First-principles data

formula	system	theory	remark	log10(k/s⁻¹) from the adsorbed state at 250 °C
amorphous SiO2 with 4.1 OH per nm²	reaction O-H* + Mo(PhEt)2 → O-Mo(PhEt)(PhEt·H)* (Mo(PhEt)2 = bis(ethylbenzene)molybdenum) at a full inhibitor layer of acetic acid (bound by AcOH + OH* → C2H3O2* + H2O; 3.4 per nm²), less one molecule per cell,, 1.45 nm² cell, gas at 10 Pa	transition-state theory on HSE06-D3(BJ)//r²SCAN+rVV10	not checked against measurements; a structure isn't fully relaxed; an unconfirmed saddle; one patch of a glass that a learned potential made; the slab has a lower form; with estimated vibrations	-9.9